Within r2SCAN, B2 CoAl (Pm-3m) (on the lattice of CoFe) is found to have a net magnetic moment of 0.06 μB/atom.